Simulation summary

crystal & theory & remark & transition-state Mo–O bond length for the bond being broken [angstrom] & net charge on the adsorbate at the saddle point (Bader partitioning) [e] & ΔE_ZPE‡ for the forward reaction [eV] \\
\hline
MoO2Br(ads) → MoOBr(ads) + O(ads) on the Mo(110) surface & rev-vdW-DF2 & the saddle has no imaginary mode on a rigid slab; the saddle is mainly another motion than the bond's breaking & 2.27 & -1.98 & 0.00 \\